Computed values

Crystal  Space group  Case  Method  Remark  Lattice thermal conductivity at 300 K (with only the defect's mass change) [W/(m K)]  Lattice thermal conductivity at 300 K (with only the defect's force-constant change) [W/(m K)]
diamond cubic silicon  -  substitutional Ta, uncharged, spin moment 1 μ_B per defect, 1e20 defects per cm³  r2SCAN + T-matrix and Boltzmann transport  this method missed its lab check; leaves out scattering by the defect's spin or reorientation; rough, as its electronic state depends on the k-points; sensitive to a small gap between the defect's levels  61.0  71.7
beta-Si3N4  P63/m  Hf on Si's site, neutral, 1e20 defects/cm³, averaged over directions  r2SCAN + T-matrix and Boltzmann transport  this method missed its lab check; this method makes the pure crystal's conductivity far too high  69.0  97.9